Simulation summary

With DFT (PBEsol), we obtain for ZrTa2Rh9 (P-3m1) (+2% uniaxial strain along [11-20], other dimensions held) a DOS near EF (about ±0.4 eV) of 0.712 states/eV per atom, a strain energy per atom of 8.677 meV per atom and a stress along the uniaxial loading direction (positive for tension) of 9.230 GPa.
With rSCAN, we obtain for orthorhombic intermetallic PdAg (No. 51) a DOS near EF (about ±0.4 eV) of 0.509 states/eV per atom.
With r2SCAN+SOC, we obtain for tetragonal intermetallic Lu10CuAu (No. 139) ([001] axis strained uniaxially by +2.4%) a DOS near EF (about ±0.4 eV) of 1.181 states/eV per atom, a strain energy per atom of 3.345 meV per atom and a stress along the uniaxial loading direction (positive for tension) of 1.566 GPa.
Calculations on cubic Ba3MgO (barium magnesium oxide) (No. 221) with DFT-LDA yield a DOS near EF (about ±0.4 eV) of 0.971 states/eV per atom.
Calculations on orthorhombic intermetallic Pd2CuAl (No. 69) with DFT (PBEsol) yield a DOS near EF (about ±0.4 eV) of 0.252 states/eV per atom.
Calculations on hcp Ca with mBEEF yield a DOS near EF (about ±0.4 eV) of 1.222 states/eV per atom.
With DFT (PBEsol), we obtain for monoclinic ZrSi2 (zirconium silicide) (No. 11) a DOS near EF (about ±0.4 eV) of 0.274 states/eV per atom.
With SCAN+rVV10, we obtain for cubic intermetallic Nb6IrRh (No. 200) a DOS near EF (about ±0.4 eV) of 0.711 states/eV per atom and an energy of mixing ΔE_mix (reference states: Nb3Rh and Nb3Ir, both in space group Pm-3n) of 0.292 meV per atom.
Calculations on orthorhombic intermetallic Ta4Cu2Ni (No. 65) with DFT (PBEsol) yield a DOS near EF (about ±0.4 eV) of 0.885 states/eV per atom, a highest Γ-point phonon frequency of the simulation cell of 316.4 cm⁻¹ and an energy of mixing ΔE_mix (reference states: Ta4Cu3 and Ta4Ni3, both in space group P6/mmm) of 15.68 meV per atom.
With AM05, we obtain for tetragonal BaNiSi (barium nickel silicide) (No. 129) a DOS near EF (about ±0.4 eV) of 0.751 states/eV per atom.
With HISS, we obtain for monoclinic intermetallic FePtNi10 (No. 12) (-2.4% uniaxial deformation along [010], cell otherwise fixed) a DOS near EF (about ±0.4 eV) of 0.178 states/eV per atom, an electron spin polarization in an energy window around EF of 7.39 %, a largest local spin magnetic moment μ_spin of 3.487 μB, a strain energy per atom of 5.012 meV per atom and a stress along the uniaxial loading direction (positive for tension) of -6.065 GPa.
With r2SCAN meta-GGA, we obtain for rhombohedral intermetallic FeRu2In (No. 166) a DOS near EF (about ±0.4 eV) of 0.760 states/eV per atom, a Voigt–Reuss–Hill shear modulus of 84.18 GPa, a Young's modulus (Voigt–Reuss–Hill average) of 221.9 GPa, an elastic stiffness coefficient c11 of 332.6 GPa, an elastic stiffness coefficient c12 of 152.1 GPa and an elastic stiffness coefficient c13 of 131.9 GPa.